Computed values

| Crystal | System | Method | Remark | log10 of the equilibrium fractional coverage by the intact molecule at 250 °C, ignoring reactions |
|---|---|---|---|---|
| clean ruthenium (0001) surface | tricarbonyl(1,3-cyclohexadiene)ruthenium adsorbed on a full inhibitor layer of acetic acid (bound by AcOH → C2H3O2* + ½ H2; 7.6 per nm²), 1.57 nm² cell, gas at 10 Pa | transition-state theory on r²SCAN+rVV10 | not checked against measurements; with estimated vibrations | -10.5 |
| amorphous SiO2 with 4.1 OH per nm² | NH3 adsorbed on a full inhibitor layer of bis(dimethylamino)dimethylsilane (bound by SiMe2(NMe2)2 + H* → SiC4H12N* + C2H7N; 2.1 per nm²), 1.45 nm² cell, gas at 10 Pa | transition-state theory on optB88-vdW//r²SCAN+rVV10 | r2SCAN+rVV10 missed its lab check on layers' densities and losses; one patch of a glass that a learned potential made; the slab has a lower form | -8.2 |
| clean tungsten (110) surface | tetrakis(tert-butoxo)hafnium adsorbed on a full inhibitor layer of butanethiol (bound by BuSH → C4H9* + S* + ½ H2; 2.7 per nm²), 1.48 nm² cell, gas at 10 Pa | transition-state theory on r²SCAN+rVV10 | not checked against measurements; the inhibitors move aside, over an unknown barrier; with estimated vibrations | -8.8 |
| a-Si3N4 with 4.3 NH2/nm² and 4.3 NH/nm² | dicarbonyl(cyclopentadienyl)(ethyl)ruthenium adsorbed, 1.16 nm² cell, gas at 10 Pa | transition-state theory on HSE06-D3(BJ)//r²SCAN+rVV10 | not checked against measurements; one patch of a glass that a learned potential made; the slab has a lower form | -5.9 |
| bare Cu(111) | HfI4 adsorbed on a full inhibitor layer of butanethiol (bound by BuSH → C4H9S* + ½ H2; 6.1 per nm²), 1.48 nm² cell, gas at 10 Pa | transition-state theory on optB88-vdW//r²SCAN+rVV10 | not checked against measurements; with estimated vibrations | -9.4 |
| clean molybdenum (110) surface | tetrakis(dimethylamido)hafnium adsorbed on a full inhibitor layer of trimethoxy(propyl)silane (bound by Si(nPr)(OMe)3 → SiC5H13O2* + CH2O* + ½ H2; 2.0 per nm²), less one molecule per cell,, 1.54 nm² cell, gas at 10 Pa | transition-state theory on optB88-vdW//r²SCAN+rVV10 | not checked against measurements; with estimated vibrations | -9.5 |
| amorphous HfO2 with 6.7 OH per nm² | tetrakis(dimethylamido)hafnium adsorbed on a full inhibitor layer of methanesulfonic acid (bound by MeSO3H + OH* → CH3SO3* + H2O; 4.2 per nm²), 1.19 nm² cell, gas at 10 Pa | transition-state theory on rev-vdW-DF2//r²SCAN+rVV10 | not checked against measurements; one patch of a glass that a learned potential made; with estimated vibrations | -15.3 |
| TiN(111) terminated by a full O overlayer where the next N plane would sit, with one H per three O | Hf(NO3)4 adsorbed, 0.93 nm² cell, gas at 10 Pa | transition-state theory on optB88-vdW//r²SCAN+rVV10 | not checked against measurements; includes a rearrangement of the surface | 0.0 |